Computed values

a-InGaZnO₄ obtained at a quenching rate of 3 K ps⁻¹, In atom (neighbours O at 2.12, 2.17, 2.20, 2.22, 2.23 and 2.29 Å; nearest metal Ga at 3.03 Å; 4.52 Å from the defect) at an O vacancy with one H 2.8 Å away (charge 0; as H on metal; the missing O was bonded to 1 Ga and 3 Zn; the metals nearest to the vacant site are Zn at 1.9 Å, In at 2.2 Å, Zn at 2.6 Å, Zn at 2.7 Å and Zn at 3.1 Å) / HSE06 on r2SCAN geometries (remark: a learned potential made the glass; it may ionize in a larger cell; this form is never the stable one in HSE06) / N_s↑ − N_s↓ in the atom's PAW sphere 0.004 electrons / atomic p spin population (PAW sphere) 0.000 electrons / d component of the site-projected spin magnetisation (PAW sphere) 0.000 electrons
non-crystalline In–Ga–Zn oxide with [In]:[Ga]:[Zn] = 1:4:1, O atom (neighbours Ga at 1.98 Å (which has 5 O), Zn at 1.98 Å (4 O), Zn at 2.01 Å (4 O), In at 2.31 Å (5 O); 2.42 Å from the defect) at an O vacancy with one H 4.3 Å away (charge 0; as H on metal; the missing O was bonded to 3 Ga; the metals nearest to the vacant site are Ga at 1.7 Å, Zn at 2.0 Å, In at 2.1 Å, Ga at 3.1 Å and Zn at 3.4 Å) / r²SCAN (remark: a learned potential made the glass; this form is never the stable one in HSE06) / N_s↑ − N_s↓ in the atom's PAW sphere 0.004 electrons / atomic p spin population (PAW sphere) 0.044 electrons
non-crystalline In–Ga–Zn oxide with [In]:[Ga]:[Zn] = 1:1:2, In atom (neighbours O at 2.11, 2.12, 2.16 and 2.21 Å; H at 1.92 Å; nearest metal Zn at 2.99 Å; 1.92 Å from the defect) at an O vacancy holding one H (charge 0; as H on metal; the missing O was bonded to 1 In, 1 Ga and 1 Zn; nearest metals In at 2.0 Å, Zn at 2.2 Å, Ga at 2.4 Å, Zn at 3.1 Å and Zn at 3.2 Å) / HSE06 on r2SCAN geometries (remark: a learned potential made the glass; it may ionize in a larger cell; this form is never the stable one in HSE06) / N_s↑ − N_s↓ in the atom's PAW sphere 0.061 electrons / atomic p spin population (PAW sphere) 0.032 electrons / d component of the site-projected spin magnetisation (PAW sphere) 0.006 electrons
amorphous In-Ga-Zn oxide (In:Ga:Zn = 2:3:1), H atom (neighbours Ga at 1.82 Å (which has 4 O), In at 1.87 Å (5 O); nearest O at 2.50 and 2.65 Å) at an O vacancy holding one H (charge 0; as H on metal; the missing O was bonded to 1 In and 2 Ga; nearest metals Ga at 1.7 Å, In at 2.2 Å, Ga at 2.4 Å, Ga at 3.4 Å and Ga at 3.8 Å) / LAK on r2SCAN geometries (remark: a learned potential made the glass; this form is never the stable one in HSE06) / N_s↑ − N_s↓ in the atom's PAW sphere 0.005 electrons
amorphous In-Ga-Zn oxide (In:Ga:Zn = 5:1:6), Zn atom (neighbours O at 1.93, 1.96, 2.02 and 2.07 Å; nearest metal In at 2.86 Å; 4.72 Å from the defect) at an O vacancy with one H 2.4 Å away (charge 0; as H on metal; the missing O was bonded to 2 In and 2 Zn; the metals nearest to the vacant site are In at 1.8 Å, In at 2.0 Å, In at 2.5 Å, Zn at 2.5 Å and Zn at 2.8 Å) / r²SCAN (remark: a learned potential made the glass; it may ionize in a larger cell; this form is never the stable one in HSE06) / N_s↑ − N_s↓ in the atom's PAW sphere 0.003 electrons / atomic p spin population (PAW sphere) 0.002 electrons / d component of the site-projected spin magnetisation (PAW sphere) 0.002 electrons
amorphous indium zinc oxide with an atomic In:Zn ratio of 2:1, In atom (neighbours O at 2.08, 2.14, 2.14, 2.19, 2.26 and 2.33 Å; nearest metal Zn at 3.04 Å; 3.87 Å from the defect) at an O vacancy with one H 3.1 Å away (charge 0; as H on metal; the missing O was bonded to 3 In and 1 Zn; the metals nearest to the vacant site are In at 1.8 Å, In at 2.2 Å, In at 2.2 Å, In at 3.4 Å and In at 3.5 Å) / LAK on r2SCAN geometries (remark: a learned potential made the glass; the structure isn't a minimum in HSE06; this form is never the stable one in HSE06) / N_s↑ − N_s↓ in the atom's PAW sphere -0.001 electrons / atomic p spin population (PAW sphere) -0.001 electrons / d component of the site-projected spin magnetisation (PAW sphere) 0.000 electrons
amorphous indium gallium oxide with an atomic In:Ga ratio of 1:1, O atom (neighbours Ga at 1.84 Å (which has 3 O), Ga at 1.87 Å (5 O), In at 2.18 Å (5 O); 3.15 Å from the defect) at an O vacancy holding one H (charge 0; as H on metal; the missing O was bonded to 1 In and 2 Ga; nearest metals Ga at 1.8 Å, In at 2.1 Å, Ga at 2.8 Å, In at 3.5 Å and Ga at 3.7 Å) / HSE06 on r2SCAN geometries (remark: a learned potential made the glass; it may ionize in a larger cell; this form is never the stable one in HSE06) / N_s↑ − N_s↓ in the atom's PAW sphere 0.007 electrons / atomic p spin population (PAW sphere) 0.050 electrons
amorphous In-Ga oxide (In:Ga = 1:5), Ga atom (neighbours O at 1.79, 1.88 and 1.90 Å; nearest metal Ga at 2.96 Å; 2.49 Å from the defect) with the most spin in its sphere at an O vacancy holding one H (charge 0; as H on metal; the missing O was bonded to 4 Ga; nearest metals Ga at 1.9 Å, Ga at 2.1 Å, Ga at 2.5 Å, Ga at 2.5 Å and Ga at 2.6 Å) / LAK on r2SCAN geometries (remark: a learned potential made the glass; it may ionize in a larger cell; this form is never the stable one in HSE06) / N_s↑ − N_s↓ in the atom's PAW sphere 0.130 electrons / atomic p spin population (PAW sphere) 0.116 electrons / d component of the site-projected spin magnetisation (PAW sphere) 0.008 electrons
non-crystalline In–Ga–Zn oxide with [In]:[Ga]:[Zn] = 4:2:3, Ga atom (neighbours O at 1.84, 1.86 and 1.90 Å; nearest metal Zn at 3.14 Å; 1.94 Å from the defect) with the most spin in its sphere at an O vacancy holding one H (charge 0; as H on metal; the missing O was bonded to 1 In, 1 Ga and 2 Zn; nearest metals Zn at 1.8 Å, Ga at 1.9 Å, Zn at 2.1 Å, In at 2.6 Å and Zn at 3.3 Å) / LAK on r2SCAN geometries (remark: a learned potential made the glass; it may ionize in a larger cell; this form is never the stable one in HSE06) / N_s↑ − N_s↓ in the atom's PAW sphere 0.126 electrons / atomic p spin population (PAW sphere) 0.092 electrons / d component of the site-projected spin magnetisation (PAW sphere) 0.006 electrons
non-crystalline In–Ga–Zn oxide with [In]:[Ga]:[Zn] = 2:1:1, O atom (neighbours Ga at 1.91 Å (which has 4 O), In at 2.21 Å (5 O), In at 2.22 Å (6 O), In at 2.29 Å (6 O); 3.23 Å from the defect) at an O vacancy holding one H (charge 0; as H on metal; the missing O was bonded to 2 In and 1 Ga; nearest metals In at 1.7 Å, Ga at 2.0 Å, In at 2.2 Å, Zn at 3.8 Å and In at 3.9 Å) / HSE06 on r2SCAN geometries (remark: a learned potential made the glass; it may ionize in a larger cell; this form is never the stable one in HSE06) / N_s↑ − N_s↓ in the atom's PAW sphere 0.009 electrons / atomic p spin population (PAW sphere) 0.065 electrons
amorphous gallium zinc oxide with an atomic Ga:Zn ratio of 1:1, O atom (neighbours Ga at 1.85 Å (which has 4 O), Ga at 1.86 Å (3 O), Zn at 1.91 Å (4 O); 2.82 Å from the defect) at an O vacancy holding one H (charge 0; as H on metal; the missing O was bonded to 1 Ga and 2 Zn; nearest metals Ga at 1.7 Å, Zn at 2.0 Å, Zn at 2.1 Å, Ga at 2.9 Å and Zn at 3.3 Å) / LAK on r2SCAN geometries (remark: a learned potential made the glass; it may ionize in a larger cell; this form is never the stable one in HSE06) / N_s↑ − N_s↓ in the atom's PAW sphere 0.010 electrons / atomic p spin population (PAW sphere) 0.031 electrons
amorphous In-Zn oxide (In:Zn = 1:2), O atom (neighbours Zn at 1.90 Å (which has 2 O), Zn at 2.00 Å (4 O), Zn at 2.07 Å (4 O), In at 2.12 Å (5 O); 2.78 Å from the defect) at an O vacancy holding one H (charge 0; as H on metal; the missing O was bonded to 1 In and 3 Zn; nearest metals Zn at 2.0 Å, Zn at 2.3 Å, Zn at 2.3 Å, In at 2.4 Å and Zn at 2.7 Å) / HSE06 on r2SCAN geometries (remark: a learned potential made the glass; it may ionize in a larger cell; this form is never the stable one in HSE06) / N_s↑ − N_s↓ in the atom's PAW sphere 0.009 electrons / atomic p spin population (PAW sphere) 0.070 electrons